{"formula": "Ir(acac)(CO)2* → Ir(CO)2* + acac* on Ir(211)", "case": "acac: acetylacetonate", "xc": "harmonic transition-state theory on rev-vdW-DF2", "remark": "this method missed its lab check on barriers; the barrier may be too low, as DFT didn't follow the whole path", "log10 of the forward rate constant in s⁻¹ (200 °C)": 12.4, "log10 of the forward rate constant in s⁻¹ (300 °C)": 12.5, "log10 of the forward rate constant in s⁻¹ (400 °C)": 12.5, "log10 of the backward rate constant in s⁻¹ (300 °C, per site at unit coverages)": 6.4, "log10 of the reaction probability per collision from the gas (300 °C)": 0.0}